Task: estimate the rMS-RPBEl result for ScCuTe2 (space group R3m).
Answer: E_form -0.82 eV per atom

Q: What does vdW-DF3-opt2 give for rhombohedral InBPSb (space group R3m) (remark: doubtful: it includes the strain energy of another functional's geometry)?
A: The E_form is 0.22 eV per atom.

Q: What does RPA@r2SCAN give for monoclinic HfSSe (space group C2/m)?
A: The E_form is -1.65 eV per atom.

Q: What does DFT-LDA give for monoclinic ordered PbSe0.2Te0.8 (space group C2/m) (remark: doubtful: it includes the strain energy of another functional's geometry)?
A: The E_form is -0.36 eV per atom.

Task: estimate the RPA@r2SCAN result for tetragonal ZnAlBS4 (space group I-4).
Answer: E_form -1.04 eV per atom

Q: What does r2SCAN meta-GGA give for rhombohedral Sc-Zn-Ga compound Sc4Zn3Ga (space group R-3m)?
A: The E_form is -0.50 eV per atom.

Q: What does RPA@r2SCAN give for MgPtSi (space group F-43m)?
A: The E_form is -0.54 eV per atom.

Task: estimate the r2SCAN meta-GGA result for rhombohedral MnPbO3 (manganese lead oxide) (space group R-3).
Answer: E_form -1.78 eV per atom

Q: What does DFT-LDA give for Ti2PtRhCu2Al2 (space group P-4m2) (remark: doubtful: it includes the strain energy of another functional's geometry)?
A: The E_form is -0.70 eV per atom.

Task: estimate the PET-OMat-S (machine-learned potential) result for hexagonal Ba-Hf-Au-Ga compound BaHfAu2Ga2 (space group P-6m2).
Answer: E_form -0.60 eV per atom

Task: estimate the r2SCAN meta-GGA result for tetragonal ordered CdS0.5Se0.5 (space group P-4m2).
Answer: E_form -0.79 eV per atom

Q: What does GGA-PBEsol give for BaCaS2 (space group R-3m)?
A: The E_form is -2.15 eV per atom.

Task: estimate the HSE06 hybrid DFT result for monoclinic Mn-Pd-Ni compound MnPdNi10 (space group C2/m) (remark: doubtful: the cell isn't fully relaxed).
Answer: E_form -0.21 eV per atom

Q: What does r2SCAN meta-GGA give for triclinic Rb2ScInI2Br4 (space group P-1)?
A: The E_form is -1.75 eV per atom.

Task: estimate the r2SCAN-L result for orthorhombic ZnZrO3 (zinc zirconium oxide) (space group Pnma) (remark: doubtful: it includes the strain energy of another functional's geometry).
Answer: E_form -2.69 eV per atom

Task: estimate the DFT-LDA result for orthorhombic Ti3InN (titanium indium nitride) (space group Pmmm) (remark: doubtful: it includes the strain energy of another functional's geometry).
Answer: E_form -1.08 eV per atom